{"formula": "ordered Ga0.5Al0.5N (11-20)", "sg": "P3m1, #156", "case": "film thickness 6.3 Å", "xc": "HSE06@PBE", "electron affinity [eV]": 3.32}
{"formula": "α-CuInSe2 (110)", "case": "film thickness 6.1 Å", "measured": "CuInSe2 (chalcopyrite, I-42d): electron affinity 4.7 eV", "xc": "WC", "electron affinity [eV]": 4.30}
{"formula": "Si2Ge2H", "case": "two-dimensional crystal, Br substitution at the outermost H sites", "xc": "GGA-PBE", "electron affinity [eV]": 4.90}
{"formula": "tetragonal double perovskite Sr2GaSbO6 (100)", "case": "film thickness 11.0 Å", "xc": "r²SCAN+D3(BJ)", "electron affinity [eV]": 4.66}